When HfSn₃Se₈ (Cmmm, No. 65) (at 1 GPa) is calculated with GGA-PBEsol, the longest distance from Se to its first shell of neighbours is 3.103 Å and the change in volume is -1.580 %.

When Ag₈SnSe₆ (Pmn2₁, No. 31) (-1.5% biaxial strain in the (001) plane) is calculated with GGA-PBE, the longest distance from Se to its first shell of neighbours is 3.036 Å and the strain normal to the (001) plane is 2.262 %.

We ran GGA-PBEsol on triiron tetraselenide (C2/m, No. 12) (+1.6% biaxial strain in the (010) plane) and found that its longest distance from Se to its first shell of neighbours is 2.531 Å.

When ordered MoS₁.₇₅Se₀.₂₅ (Cm, No. 8) (-1.6% biaxial strain in the (100) plane) is calculated with r2SCAN+D3(BJ), the longest distance from Se to its first shell of neighbours is 2.511 Å and the strain normal to the (100) plane is 0.653 %.

When Tl2Ga2SeTe3 (Fmm2) (+2% biaxial strain in the (100) plane) is calculated with GGA-PBEsol, the longest distance from Se to its first shell of neighbours is 2.454 Å and the strain normal to the (100) plane is -0.908 %.

When MoReS2Se2 (Pm) (+1.2% biaxial strain in the (001) plane) is calculated with PBE+D3(BJ), the longest distance from Se to its first shell of neighbours is 2.573 Å and the strain normal to the (001) plane is -0.634 %.

We ran GGA-PBEsol on HgGeSe2 (Pmn21) (-1.2% biaxial strain in the (001) plane) and found that its longest distance from Se to its first shell of neighbours is 3.108 Å and its strain normal to the (001) plane is 0.575 %.

When ordered SnS₀.₈Se₀.₂ (Immm, No. 71) (+1% biaxial strain in the (001) plane) is calculated with GGA-PBE, the longest distance from Se to its first shell of neighbours is 3.012 Å and the strain normal to the (001) plane is -0.713 %.

When SnPt₃Se₈ (C2/m, No. 12) (-1% biaxial strain in the (100) plane) is calculated with PBE+D3(BJ), the longest distance from Se to its first shell of neighbours is 2.704 Å and the strain normal to the (100) plane is 1.752 %.

We ran PBE+D3(BJ) on BeZnSeTe (Pmm2, No. 25) (+2.4% biaxial strain in the (100) plane) and found that its longest distance from Se to its first shell of neighbours is 2.451 Å and its strain normal to the (100) plane is -0.462 %.

When NbW₃Se₈ (Imm2, No. 44) (at 6 GPa) is calculated with PBE+D3(BJ), the longest distance from Se to its first shell of neighbours is 2.549 Å and the change in volume is -8.079 %.

We ran GGA-PBEsol on CdMnSe2 (C2/m) (+0.5% biaxial strain in the (010) plane) and found that its longest distance from Se to its first shell of neighbours is 2.841 Å and its strain normal to the (010) plane is -0.536 %.